Computed values

r2SCAN with independent particles and r2SCAN's gap run on CaMgSi (calcium magnesium silicide) (#62) finished: IPA optical dielectric constant = 16.51, spread of the absorption onset energy E_onset between polarisations = 0.41 eV
r2SCAN meta-GGA run on YTc2Si2B (#123) finished: density = 6.41 g/cm3, cohesive energy = 6.04 eV/atom, DOS at EF = 0.386 per eV per atom
DFT (PBEsol) run on Zr3Cu3Sb4 (#220), compare: mixture finished: V0 (PBEsol) = 19.26 Å³ per atom, PBEsol formation enthalpy ΔHf at 0 K = -0.322 eV/atom, highest PBEsol on-site magnetic moment = 0.00 Bohr magnetons
r2SCAN meta-GGA run on NaPdIn4 (#51) finished: atomic volume = 23.3 Å³ per atom
r2SCAN meta-GGA run on Cs2Li2ZrTe4 (#12) finished: clamped-ion permittivity ε∞ computed with the r2SCAN functional = 6.93
PBEsol, harmonic run on CaBN (#63) finished: lowest non-acoustic phonon frequency at Γ using the PBEsol functional (negative values denote imaginary modes) = 156 cm^-1, GGA-PBEsol frequency of the top Gamma-point phonon excluding the LO shift = 1305 cm^-1, lowest phonon frequency at cell-doubling q-points (PBEsol, negative if imaginary) = 95 cm^-1, PBEsol minimum phonon frequency ω_min (negative if imaginary, otherwise set to 0) = 0 cm^-1, PBEsol highest phonon frequency ω_max = 1328 cm^-1, average phonon frequency (PBEsol) = 437 cm^-1
r2SCAN+rVV10 run on LuSBr (#59) (remark: without LO-TO splitting) finished: maximum zone-center phonon frequency (no LO-TO splitting) = 328 cm^-1
r2SCAN meta-GGA run on AlB2-type ytterbium disilicide finished: ΔHf = -0.53 eV/atom